DFT results

PdNi4In (F-43m) by HSE06 => mean density of states in a window of roughly ±0.4 eV centred on E_F 0.584 states/eV per atom
barium strontium tin oxide (BaSr₃Sn₂O₈) (Amm2) by SevenNet-0 (machine-learned potential) => cell volume per atom 15.8 Å³ per atom